{"formula": "Cr4Se3S3", "sg": "R3, no. 146", "xc": "r²SCAN and PBEsol+U", "ion-clamped dielectric constant": 18.6, "lattice contribution to the permittivity ε_latt": 3.84, "optical refractive index": 4.31, "Δn": 0.119, "sub-bandgap reflectance": 0.389, "electronic polarisability [Å³ per formula unit]": 38.1}
{"formula": "BaCa2(PO4)2", "sg": "R-3, no. 148", "xc": "HSE06", "ion-clamped dielectric constant": 2.94, "optical refractive index": 1.71, "Δn": 0.011, "sub-bandgap reflectance": 0.069, "electronic polarisability [Å³ per formula unit]": 15.3}